Calculated properties

Sr2CoWO6(01-2) slab [No. 2], top layer O, then O, from the bulk band edges
functional: r²SCAN+U
electron affinity (EA): 3.35 eV

Si [No. 227], helium diffusing interstitially, diamond-cubic, charge state 0
functional: HSE06
migration barrier for 3D diffusion: 0.73 eV

La5Bi2O12 [C2/m], (001) surface, ending in half a plane of Bi over 2 O
functional: r2SCAN
surface energy per unit area: 0.48 J/m2

NaCa2Si3O8(OH) [P-1], Ca vacancy, site 2i at 0.36 0.42 0.15
functional: r²SCAN with HSE06 band edges
spectral width of the emission at T = 300 K (e⁻ capture, initial q = -1): 0.80 eV

hexagonal BN, (C_B + H_i) complex
functional: PBE0
(0/2+) defect level above the top of the valence band: 1.70 eV

orthorhombic LaTaO4(010) slab, top layer O, then La, from the bulk band edges
functional: HSE06
ionization energy: 7.19 eV

CdTe [No. 181], neutral Va_Cd, Cd-rich
functional: r²SCAN+rVV10
formation energy of the unrelaxed defect: 2.50 eV
Δμ_tot: 0.0 μB

TiSnO4(110) slab [No. 65], top layer O, then Ti, from the bulk band edges
functional: r2SCAN
electron affinity (EA): 5.70 eV

Nb2Te3(40-1) slab [No. 12], top layer Te, then Te, Nb, Te and Nb
functional: r²SCAN+rVV10
work function φ: 5.01 eV

SrCaP2 [No. 189], Se_P, site 4h at 1/3 2/3 0.31
functional: DD-RSH-CAM
(0/+) defect level above the top of the valence band: 0.32 eV
(0/+) defect level below the bottom of the conduction band: 1.02 eV
(-/0) defect level above the top of the valence band: 0.61 eV
(-/0) defect level below the bottom of the conduction band: 0.73 eV

Hf2N2S [No. 71], S_i, in the growth that favours it most
functional: r²SCAN with HSE06 band edges
remark: further charges may be stable
defect formation energy ΔH_D,q (q = 0, E_F = E_V): 1.65 eV
defect formation energy ΔH_D,q (q = -1, E_F = E_V): 3.94 eV
defect formation energy ΔH_D,q (q = -2, E_F = E_V): 5.62 eV

Au2(Se2O5)(SeO3)2 [No. 15], Li_i
functional: HSE06
remark: further charges may be stable
(0/+) defect level above the top of the valence band: 2.10 eV
(0/+) defect level below the bottom of the conduction band: 0.88 eV

ScAgAu3 [I4/m], random alloy
functional: r2SCAN
mean atomic volume: 17.7 A^3/atom

SrCdSbBr [No. 166]
functional: HSE06
theoretical monolayer band gap: 1.18 eV

Cd2ZnTe3 [No. 9], Va_Cd, site 4a at 0 0.08 0, in the growth that favours it most
functional: r²SCAN+rVV10 with HSE06 band edges
remark: further charges may be stable
defect formation energy E^f for a mid-gap Fermi level: 0.89 eV

Gd3BiO3 [No. 12]
functional: r2SCAN
E above hull: 8 meV per atom
cohesive energy: 6.23 eV/atom
volumetric mass density: 8.81 g/cc
ΔH_f (incl. SOC): -2.953 eV/atom